| crystal | system | functional | remark | result |
|---|---|---|---|---|
| isolated system of one neutral ruthenium atom and one neutral platinum atom | zero of energy at infinitely separated atoms, lowest electronic state obtained | scalar-relativistic LDA | not checked against measurements | V(r = 0.4 Å) 7744.1 eV; V(r = 0.45 Å) 5373.5 eV; V(r = 0.5 Å) 3814.9 eV; V(r = 0.6 Å) 2073.8 eV; V(r = 0.7 Å) 1191.7 eV; V(r = 0.8 Å) 693.7 eV |
| isolated system of one neutral lanthanum atom and one neutral hafnium atom | zero of energy at infinitely separated atoms, lowest electronic state obtained | scalar-relativistic PBE0 | not checked against measurements | V(r = 0.4 Å) 8568.9 eV; V(r = 0.45 Å) 5902.7 eV; V(r = 0.5 Å) 4208.0 eV; V(r = 0.6 Å) 2289.4 eV; V(r = 0.7 Å) 1302.5 eV; V(r = 0.8 Å) 771.1 eV |
| isolated system of one neutral indium atom and one neutral tellurium atom | zero of energy at infinitely separated atoms, lowest electronic state obtained | scalar-relativistic LDA | not checked against measurements | V(r = 2.4 Å) -3.278 eV |
| isolated system of one neutral carbon atom and one neutral lanthanum atom | zero of energy at infinitely separated atoms, lowest electronic state obtained | scalar-relativistic r²SCAN | not checked against measurements; r2SCAN's free La atom has a configuration that isn't the lowest in CCSD(T) | V(r = 1.4 Å) 2.288 eV; V(r = 1.5 Å) -1.178 eV; V(r = 1.6 Å) -3.219 eV |
| isolated system of one neutral magnesium atom and one neutral bromine atom | zero of energy at infinitely separated atoms, lowest electronic state obtained | scalar-relativistic Hartree-Fock | not checked against measurements | V(r = 1.2 Å) 37.36 eV; V(r = 1.3 Å) 25.70 eV; V(r = 1.4 Å) 17.09 eV; V(r = 1.5 Å) 10.80 eV; V(r = 1.6 Å) 6.297 eV; V(r = 1.8 Å) 0.971 eV |
| an isolated pair of neutral S and Ba atoms | lowest electronic state found, relative to the separate atoms | scalar-relativistic PBE0 | not checked against measurements | V(r = 1.2 Å) 77.85 eV; V(r = 1.3 Å) 51.87 eV; V(r = 1.4 Å) 33.93 eV; V(r = 1.5 Å) 21.71 eV; V(r = 1.6 Å) 13.41 eV; V(r = 1.8 Å) 3.510 eV |
| isolated system of one neutral cobalt atom and one neutral silver atom | zero of energy at infinitely separated atoms, lowest electronic state obtained | scalar-relativistic PBE0 | not checked against measurements | V(r = 0.7 Å) 575.9 eV; V(r = 0.8 Å) 338.1 eV; V(r = 0.9 Å) 208.6 eV; V(r = 1 Å) 132.4 eV; V(r = 1.1 Å) 84.95 eV; V(r = 1.2 Å) 54.65 eV |
| isolated system of one neutral molybdenum atom and one neutral osmium atom | zero of energy at infinitely separated atoms, lowest electronic state obtained | scalar-relativistic CCSD(T) | not checked against measurements; lacks spin-orbit coupling, which matters here; less sure, as one determinant describes the pair poorly | V(r = 1.1 Å) 134.7 eV; V(r = 1.6 Å) 4.642 eV; V(r = 1.8 Å) -1.846 eV |
| an isolated pair of neutral He and V atoms | lowest electronic state found, relative to the separate atoms | scalar-relativistic r²SCAN | not checked against measurements | V(r = 0.05 Å) 9300.8 eV; V(r = 0.07 Å) 5907.8 eV; V(r = 0.1 Å) 3508.2 eV; V(r = 0.125 Å) 2480.4 eV; V(r = 0.15 Å) 1847.4 eV; V(r = 0.2 Å) 1125.6 eV |
| isolated system of one neutral manganese atom and one neutral iridium atom | zero of energy at infinitely separated atoms, lowest electronic state obtained | scalar-relativistic Hartree-Fock | not checked against measurements | V(r = 0.7 Å) 716.6 eV; V(r = 0.8 Å) 405.1 eV; V(r = 0.9 Å) 237.8 eV |
| an isolated pair of neutral Al and In atoms | lowest electronic state found, relative to the separate atoms | scalar-relativistic MP2 | not checked against measurements | V(r = 1.1 Å) 68.05 eV; V(r = 1.2 Å) 44.60 eV; V(r = 1.3 Å) 29.84 eV; V(r = 1.4 Å) 20.21 eV; V(r = 1.5 Å) 13.73 eV; V(r = 1.6 Å) 9.269 eV |
| isolated system of one neutral chlorine atom and one neutral potassium atom | zero of energy at infinitely separated atoms, lowest electronic state obtained | scalar-relativistic CCSD(T) | not checked against measurements | V(r = 1 Å) 87.72 eV; V(r = 1.1 Å) 57.68 eV; V(r = 1.2 Å) 39.55 eV; V(r = 1.3 Å) 28.77 eV; V(r = 1.4 Å) 20.67 eV; V(r = 1.5 Å) 14.31 eV |
| isolated system of one neutral xenon atom and one neutral lead atom | zero of energy at infinitely separated atoms, lowest electronic state obtained | scalar-relativistic ωB97M-V | not checked against measurements; lacks spin-orbit coupling, which matters here | V(r = 2 Å) 10.17 eV; V(r = 2.2 Å) 5.040 eV; V(r = 2.4 Å) 2.394 eV; V(r = 2.6 Å) 1.045 eV; V(r = 2.8 Å) 0.377 eV; V(r = 3 Å) 0.065 eV |
| isolated system of one neutral lithium atom and one neutral barium atom | zero of energy at infinitely separated atoms, lowest electronic state obtained | scalar-relativistic r²SCAN | not checked against measurements | V(r = 1.4 Å) 11.79 eV; V(r = 1.5 Å) 8.294 eV; V(r = 1.6 Å) 5.843 eV; V(r = 1.8 Å) 2.952 eV; V(r = 2 Å) 1.543 eV; V(r = 2.2 Å) 0.823 eV |
| isolated system of one neutral palladium atom and one neutral osmium atom | zero of energy at infinitely separated atoms, lowest electronic state obtained | scalar-relativistic ωB97M-V | not checked against measurements; lacks spin-orbit coupling, which matters here | V(r = 1.8 Å) 4.157 eV; V(r = 2 Å) 0.141 eV; V(r = 2.2 Å) -1.264 eV |
| an isolated pair of neutral H and Lu atoms | lowest electronic state found, relative to the separate atoms | scalar-relativistic PBE0 | not checked against measurements | V(r = 0.3 Å) 484.2 eV; V(r = 0.35 Å) 330.1 eV; V(r = 0.4 Å) 233.4 eV; V(r = 0.45 Å) 169.1 eV; V(r = 0.5 Å) 124.6 eV; V(r = 0.6 Å) 69.96 eV |
| isolated system of one neutral germanium atom and one neutral mercury atom | zero of energy at infinitely separated atoms, lowest electronic state obtained | scalar-relativistic Hartree-Fock | not checked against measurements | V(r = 0.8 Å) 548.4 eV; V(r = 0.9 Å) 342.9 eV; V(r = 1 Å) 217.5 eV; V(r = 1.1 Å) 137.3 eV; V(r = 1.2 Å) 87.13 eV; V(r = 1.3 Å) 55.96 eV |
| isolated system of one neutral lithium atom and one neutral arsenic atom | zero of energy at infinitely separated atoms, lowest electronic state obtained | scalar-relativistic r²SCAN | not checked against measurements | V(r = 0.35 Å) 573.6 eV; V(r = 0.4 Å) 419.0 eV; V(r = 0.45 Å) 313.4 eV; V(r = 0.5 Å) 236.8 eV; V(r = 0.6 Å) 136.6 eV; V(r = 0.7 Å) 80.84 eV |
| isolated system of one neutral barium atom and one neutral bismuth atom | zero of energy at infinitely separated atoms, lowest electronic state obtained | scalar-relativistic CCSD(T) | not checked against measurements; lacks spin-orbit coupling, which matters here | V(r = 2 Å) 10.86 eV; V(r = 2.2 Å) 4.785 eV; V(r = 2.4 Å) 1.602 eV; V(r = 2.6 Å) 0.103 eV; V(r = 2.8 Å) -0.467 eV |
| isolated system of one neutral nitrogen atom and one neutral hafnium atom | zero of energy at infinitely separated atoms, lowest electronic state obtained | scalar-relativistic Hartree-Fock | not checked against measurements; lacks spin-orbit coupling, which matters here | V(r = 0.8 Å) 134.6 eV; V(r = 0.9 Å) 77.14 eV; V(r = 1 Å) 44.02 eV; V(r = 1.1 Å) 24.68 eV; V(r = 1.2 Å) 13.18 eV; V(r = 1.3 Å) 6.286 eV |
| an isolated pair of neutral Cr and Fe atoms | lowest electronic state found, relative to the separate atoms | scalar-relativistic Hartree-Fock | not checked against measurements | V(r = 0.5 Å) 1078.7 eV; V(r = 0.6 Å) 540.9 eV; V(r = 0.7 Å) 290.7 eV; V(r = 0.8 Å) 167.9 eV; V(r = 0.9 Å) 101.3 eV; V(r = 1 Å) 63.32 eV |
| isolated system of one neutral neon atom and one neutral magnesium atom | zero of energy at infinitely separated atoms, lowest electronic state obtained | scalar-relativistic LDA | not checked against measurements | V(r = 1.4 Å) 4.519 eV; V(r = 1.5 Å) 2.942 eV; V(r = 1.6 Å) 1.982 eV; V(r = 1.8 Å) 0.993 eV; V(r = 2 Å) 0.545 eV; V(r = 2.2 Å) 0.304 eV |
| isolated system of one neutral magnesium atom and one neutral silicon atom | zero of energy at infinitely separated atoms, lowest electronic state obtained | scalar-relativistic PBE0 | not checked against measurements | V(r = 0.8 Å) 103.8 eV; V(r = 0.9 Å) 67.24 eV; V(r = 1 Å) 45.72 eV; V(r = 1.1 Å) 32.34 eV; V(r = 1.2 Å) 23.51 eV; V(r = 1.3 Å) 17.32 eV |
| isolated system of one neutral xenon atom and one neutral gold atom | zero of energy at infinitely separated atoms, lowest electronic state obtained | scalar-relativistic r²SCAN | not checked against measurements | V(r = 2.6 Å) 0.019 eV; V(r = 2.8 Å) -0.113 eV |
| isolated system of one neutral rubidium atom and one neutral lanthanum atom | zero of energy at infinitely separated atoms, lowest electronic state obtained | scalar-relativistic Hartree-Fock | not checked against measurements | V(r = 2.4 Å) 3.738 eV; V(r = 2.6 Å) 2.230 eV; V(r = 2.8 Å) 1.369 eV; V(r = 3 Å) 0.851 eV; V(r = 3.25 Å) 0.461 eV |
| an isolated pair of neutral Cl and Rb atoms | lowest electronic state found, relative to the separate atoms | scalar-relativistic MP2 | not checked against measurements | V(r = 1.5 Å) 20.29 eV; V(r = 1.6 Å) 13.68 eV; V(r = 1.8 Å) 4.927 eV; V(r = 2 Å) 0.074 eV; V(r = 2.2 Å) -2.491 eV |
| isolated system of one neutral zinc atom and one neutral mercury atom | zero of energy at infinitely separated atoms, lowest electronic state obtained | scalar-relativistic CCSD(T) | not checked against measurements | V(r = 1.4 Å) 34.96 eV; V(r = 1.5 Å) 22.88 eV; V(r = 1.6 Å) 15.05 eV; V(r = 1.8 Å) 6.601 eV; V(r = 2 Å) 2.945 eV; V(r = 2.2 Å) 1.338 eV |
| isolated system of one neutral potassium atom and one neutral germanium atom | zero of energy at infinitely separated atoms, lowest electronic state obtained | scalar-relativistic ωB97M-V | not checked against measurements | V(r = 1.8 Å) 5.145 eV; V(r = 2 Å) 2.451 eV; V(r = 2.2 Å) 0.850 eV; V(r = 2.4 Å) -0.355 eV; V(r = 2.6 Å) -1.006 eV |
| an isolated pair of neutral Lu and Ir atoms | lowest electronic state found, relative to the separate atoms | scalar-relativistic ωB97M-V | not checked against measurements; lacks spin-orbit coupling, which matters here | V(r = 1.8 Å) -0.278 eV; V(r = 2 Å) -3.283 eV |
| isolated system of one neutral argon atom and one neutral scandium atom | zero of energy at infinitely separated atoms, lowest electronic state obtained | scalar-relativistic MP2 | not checked against measurements | V(r = 0.2 Å) 7388.0 eV; V(r = 0.25 Å) 4765.1 eV; V(r = 0.3 Å) 3164.4 eV; V(r = 0.35 Å) 2165.9 eV; V(r = 0.4 Å) 1540.2 eV; V(r = 0.45 Å) 1131.1 eV |
| isolated system of one neutral vanadium atom and one neutral technetium atom | zero of energy at infinitely separated atoms, lowest electronic state obtained | scalar-relativistic ωB97M-V | not checked against measurements | V(r = 0.25 Å) 10156.3 eV; V(r = 0.3 Å) 6733.7 eV; V(r = 0.35 Å) 4493.3 eV; V(r = 0.4 Å) 3127.1 eV; V(r = 0.45 Å) 2246.5 eV; V(r = 0.5 Å) 1648.4 eV |
| an isolated pair of neutral P and Ir atoms | lowest electronic state found, relative to the separate atoms | scalar-relativistic PBE0 | not checked against measurements; lacks spin-orbit coupling, which matters here | V(r = 1.5 Å) 5.342 eV; V(r = 1.6 Å) 0.675 eV; V(r = 1.8 Å) -3.496 eV; V(r = 2 Å) -4.104 eV |